Simulation summary

Task: estimate the r²SCAN+rVV10 result for Ge substituting for In in In2HfSiO7 (Cm) (1 in 6).
Answer: substitution energy 2.15 eV

Task: estimate the SOGGA result for the point defect Ta_Hf in 1T-HfTe2 (1-in-9 replacement) (remark: doubtful: it includes the strain energy of another functional's geometry).
Answer: substitution energy 1.50 eV

Q: What does PBEsol give for the point defect Te_Sb (site 1 of 7) in In7GaAsSb7 (Cm) (1-in-21 replacement) (remark: doubtful)?
A: The substitution energy is -0.13 eV.

Task: estimate the PBEsol result for the point defect Cu_Zn in ZrCuSiAs-type LaZnAsO (1-in-8 replacement).
Answer: substitution energy 0.39 eV

Q: What does HSE06 give for the point defect Zn_Nb in cation-ordered rock-salt Li3NbO4 (1-in-4 replacement)?
A: The substitution energy is 12.25 eV.

Task: estimate the optB86b-vdW result for Pb substituting for In (site 2 of 4) in In4Ga3P3Sb4 (P1) (1 in 8) (remark: doubtful: it includes the strain energy of another functional's geometry).
Answer: substitution energy 0.86 eV

Task: estimate the LDA result for the point defect Pd_Rh in Mg3TiRh4 (P4/mmm) (1-in-16 replacement) (remark: doubtful: it includes the strain energy of another functional's geometry).
Answer: substitution energy -0.41 eV

Task: estimate the r²SCAN-L result for V substituting for Ti in TiW2 (Fd-3m) (1 in 8).
Answer: substitution energy 1.04 eV

Q: What does PBEsol give for P substituting for Te (site 1 of 2) in CsRbAg2ZrTe4 (P2) (1 in 16)?
A: The substitution energy is 1.56 eV.

Q: What does HSE06 give for the point defect Ir_Pt in B20 PtAl (1-in-16 replacement)?
A: The substitution energy is 0.77 eV.

Q: What does r²SCAN+rVV10 give for the point defect Sn_Cu in chalcopyrite CuGaS2 (1-in-8 replacement) (remark: doubtful: it includes the strain energy of another functional's geometry)?
A: The substitution energy is 3.13 eV.

Task: estimate the r²SCAN+SOC result for the point defect Cu_Rh (next to 2 Al and 10 Rh) in Rh7Al (Fm-3m) (1-in-28 replacement) (remark: doubtful).
Answer: substitution energy 0.38 eV

Q: What does PBEsol give for the point defect P_Si (site 2 of 5) in Ge9Si5 (Cm) (1-in-15 replacement)?
A: The substitution energy is 0.50 eV.

Task: estimate the MS-B86bl result for Cd substituting for W in WV2O6 (P42/mnm) (1 in 4) (remark: doubtful: it includes the strain energy of another functional's geometry).
Answer: substitution energy 2.61 eV

Q: What does r2SCAN give for the point defect Bi_Se (3-fold site) in Ga2Se3 (I41md) (1-in-24 replacement)?
A: The substitution energy is 2.26 eV.

Q: What does HSE06 give for the point defect S_Te in FrKAg2Te2 (P-3m1) (1-in-8 replacement) (remark: doubtful: it includes the strain energy of another functional's geometry)?
A: The substitution energy is 0.35 eV.